Calculated properties

According to DLPNO-CCSD(T)/CBS//B3LYP-D4 plus ωB97M-V/SMD solvation, the aqueous transformation of the reactants H2O2 and Al(OH)2(NHAlF2(H2O))(H2O) into the products AlF2(OOH)(H2O) and Al(OH)2(NH2)(H2O) (un-ionized molecules at 1 M in pure water, without explicit solvation) (remark: checked against only a few measurements) has a reaction free energy at 25 °C of -16.3 kJ/mol.
At the PBEsol on HSE06 geometries level, Mo_i in alpha-GaN (charge +2, spin 1, about Cs symmetry, nucleus: Mo with 6 N at 2.08 to 2.43 Å and 5 Ga at 2.31 to 2.69 Å, part of the defect and with the most spin) (remark: transition-metal guests' couplings missed their lab check; the orbital term is left out, and may be large) shows an a_iso for molybdenum-95 of 51.9 MHz and an anisotropic ⁹⁵Mo hyperfine constant b (A∥ = a + 2b) of -10.9 MHz.
At the rev-vdW-DF2 level, the band of the symmetric C-H stretch of CH3 bonded to C (mixed with the symmetric C-H stretch of CH2 bonded to two C; one mode per cell) at the reacting site after the step O-H* + Si(nPr)Cl3 → O-Si(nPr)Cl2* + HCl on hydroxylated monoclinic HfO2(-111) with terminal and bridging OH densities of 2.3 and 2.3 nm⁻² respectively (computational cell 1.3 nm² in area) (remark: not checked against measurements; the product may have lower forms) shows an IR intensity per cell from the dynamic dipole normal to the surface of 5.3 km/mol.
At the r²SCAN+rVV10 level, lone calcium adatom on suspended monolayer 1H-MoSe2 with a molybdenum monovacancy (remark: not checked against measurements; a trap on the path costs more to leave; leaving the opening costs more) shows a penetration barrier through the sheet from the landing site of 0.37 eV.
According to rev-vdW-DF2, adsorbed CH3CCH on Rh(100) (remark: this method missed its lab check) has an adsorption energy (negative values indicate binding) of -3.30 eV and a formation energy relative to CH4(g) and H2(g) of 1.54 eV.
According to r2SCAN meta-GGA, potassium diffusion by exchange with a vacancy in Al3 Ru2 (No. 139) (substitutional on the Al site, paired with V_Al) (remark: not checked against measurements) has a binding energy of the solute–vacancy pair (positive values mean binding) of 1.19 eV.
According to r2SCAN meta-GGA, Ni_B in Al7 B1 N8 (No. 8) (atomically ordered alloy) has a net atomic charge of Ni from Bader analysis, defect charge state +1 of 1.20 e, a net atomic charge of Ni from Bader analysis, defect charge state 0 of 1.20 e, a net atomic charge of Ni from Bader analysis, defect charge state -1 of 1.03 e and a net atomic charge of Ni from Bader analysis, defect charge state -2 of 0.55 e.
According to optB88-vdW//rev-vdW-DF2, Al(CH3)2Cl* + RuCl4* → Al(CH3)2Cl2* + RuCl3* on RuAl(110) (Al/Ru termination) (remark: the same calculation in rev-vdW-DF2 missed its lab check; close to its periodic image, so may depend on the cell's size; only an estimate, as no saddle converged; further bonds break past the saddle) has an E_act vs. separately adsorbed reactants of 1.47 eV.
At the r2SCAN meta-GGA level, an H atom (neighbours Ga at 1.54 Å (which has 3 O); nearest O at 2.31 and 2.63 Å) at an O vacancy with one H 2.0 Å away (charge -1; as H on metal; the missing O was bonded to 1 In and 2 Ga; the metals nearest to the vacant site are Ga at 1.5 Å, In at 1.6 Å, Ga at 2.3 Å, Ga at 3.3 Å and Zn at 3.6 Å) in amorphous In-Ga-Zn oxide (In:Ga:Zn = 1:4:1) (remark: such values missed their lab check, which had only other elements; a learned potential made the glass; metals trap two of the electrons, and in HSE06 such forms are almost never as stable as charge +1) shows a ²H quadrupole coupling C_Q (eQV_zz/h) of 0.079 MHz and an asymmetry ηQ of the quadrupole coupling tensor of 0.09.
According to ωB97X-D3(BJ), the gas-phase protolysis Pt(MeCp)(CH3)2F + HF → Pt(MeCp)(CH3)F2 + CH4 has an activation entropy at 298 K and 1 bar relative to the separated reactants on the singlet surface of -138.4 J/(mol K) and a zero-point energy correction to the activation enthalpy from separated reactants (singlet pathway) of -3.1 kJ/mol.
According to PBEsol on r²SCAN+rVV10 geometries, an unsupported (001) slab of rutile TiO2 (space group P42/mnm) containing 10 cation layers (2×2 cell, 2 × (3 O replaced by 2 N) on each face per 84 Å² cell) (remark: not checked against measurements; these methods wrongly put other TiO2 phases below rutile) has an E_rel (ref. bulk P42/mnm rutile + free NH3 + free H2O, T = 0 K) of 780.3 meV per cation.
According to r²SCAN + transition-state theory, interstitial H in amorphous In-Ga-Zn oxide (In:Ga:Zn = 5:1:6) (162-atom sample no. 6) (remark: a learned potential made the glass; the activation energy is too high, to judge by measurements) has a log D (base 10, D in cm²/s) for the +1 charge state at 100 °C of -14.0, a log D (base 10, D in cm²/s) for the +1 charge state at 200 °C of -11.6 and a log D (base 10, D in cm²/s) for the +1 charge state at 300 °C of -9.9.
At the rev-vdW-DF2 level, CH3NH2* on Si-terminated Mo5Si3(110) shows a minimum adsorbate–surface N–Mo distance of 2.33 Å, a C-H bond length of the adsorbed species of 1.10 Å, a C-N bond length of the adsorbed species of 1.48 Å and a N-H bond length of the adsorbed species of 1.03 Å.
At the RPBE//rev-vdW-DF2 level, the dissociation of adsorbed SiF2I2 into adsorbed SiF2I and I on Mo/Si-terminated tetragonal MoSi2(110) (remark: not checked against measurements) shows an energy change of the surface reaction, each species adsorbed on its own of -1.15 eV.
At the r²SCAN+rVV10 level, one F atom on free-standing graphene with a single C vacancy whose 3 rim atoms are replaced by N (remark: r2SCAN+rVV10 missed the one such barrier measured; the atom probably desorbs more easily than it passes) shows a penetration barrier through the sheet from the landing site of 3.93 eV and a penetration barrier with respect to the deepest adsorption minimum of 3.93 eV.
At the r²SCAN+rVV10 level, perovskite SrTiO3 with 4 Ba for Sr and 4 Hf for Ti in 8 formula units (one quasi-random cell, stress-free, space group Cc, pseudocubic axes a ≤ b ≤ c) (remark: not checked against measurements; omits the quantum motion that keeps real SrTiO3 non-polar; includes local shifts around the defects) shows a mean polar off-centring of titanium along the a axis of 0.067 Å, an average polar shift of Ti in the b direction of 0.095 Å, a polar displacement parallel to c averaged over titanium sites of 0.095 Å and an ionic polarisation (point-charge model, formal valences) of 12.3 μC/cm2.